Computed values

ScHfN (scandium hafnium nitride) (space group P3m1)
functional: HSE
C44: -6.45 GPa

TiAs2O6Br2 (space group P-3)
functional: HSE06+D3(BJ)
C44: 37.17 GPa
Poisson's ratio (Voigt–Reuss–Hill average): 0.257

VPtGa2 (space group P4/mmm)
functional: PET-OMat-S (machine-learned potential)
C44: 43.70 GPa
Poisson's ratio (Voigt–Reuss–Hill average): 0.377
vL (polycrystal): 4.298 km/s
transverse elastic wave velocity in the polycrystal: 1.907 km/s
θD^el: 261.2 K

Ga7AlN4P4 (space group P3m1)
functional: PET-OMat-S (machine-learned potential)
C44: 50.49 GPa
Poisson's ratio (Voigt–Reuss–Hill average): 0.259
empirically predicted hardness HV: 8.757 GPa
vL (polycrystal): 6.265 km/s
transverse elastic wave velocity in the polycrystal: 3.575 km/s
θD^el: 470.4 K

TaNbMo3 intermetallic (space group R3m)
functional: MACE-MPA-0 (machine-learned potential)
C44: 133.0 GPa
Poisson's ratio (Voigt–Reuss–Hill average): 0.345
vL (polycrystal): 6.071 km/s
transverse elastic wave velocity in the polycrystal: 2.950 km/s
θD^el: 387.0 K

CdHgSTe (space group R3m)
functional: PET-MAD-S 1.6 (machine-learned potential)
C44: 11.79 GPa
Poisson's ratio (Voigt–Reuss–Hill average): 0.351
vL (polycrystal): 3.115 km/s
transverse elastic wave velocity in the polycrystal: 1.494 km/s
θD^el: 160.1 K

Ni4AuAl3 intermetallic (space group P4/mmm)
functional: PET-OMat-S (machine-learned potential)
C44: 103.5 GPa
Poisson's ratio (Voigt–Reuss–Hill average): 0.355

Sn3P4 (space group P-43m)
functional: GGA-PBEsol
C44: 37.97 GPa
Poisson's ratio (Voigt–Reuss–Hill average): 0.223
vL (polycrystal): 4.170 km/s
transverse elastic wave velocity in the polycrystal: 2.490 km/s
θD^el: 283.7 K

ScAgSe2 (scandium silver selenide) (space group P-3m1)
functional: PET-OMAD-S (machine-learned potential)
C44: 14.47 GPa
Poisson's ratio (Voigt–Reuss–Hill average): 0.362
vL (polycrystal): 4.005 km/s
transverse elastic wave velocity in the polycrystal: 1.861 km/s
θD^el: 226.9 K

ZnSrSi2N4 (space group I-4)
functional: PET-MAD-S 1.6 (machine-learned potential)
C44: 103.6 GPa
Poisson's ratio (Voigt–Reuss–Hill average): 0.295
vL (polycrystal): 7.385 km/s
transverse elastic wave velocity in the polycrystal: 3.982 km/s
θD^el: 581.1 K

Mg2CuSi2 (space group P4/mbm)
functional: PET-OMAD-S (machine-learned potential)
C44: 15.94 GPa
Poisson's ratio (Voigt–Reuss–Hill average): 0.356
vL (polycrystal): 5.709 km/s
transverse elastic wave velocity in the polycrystal: 2.696 km/s
θD^el: 356.6 K

KHSe (space group R3m)
functional: GGA-PBEsol
C44: 9.60 GPa
modulus of rigidity (Hill average): 5.50 GPa
isotropic Young's modulus in the Voigt–Reuss–Hill (VRH) scheme: 14.88 GPa
Poisson's ratio (Voigt–Reuss–Hill average): 0.352
vL (polycrystal): 2.984 km/s
transverse elastic wave velocity in the polycrystal: 1.426 km/s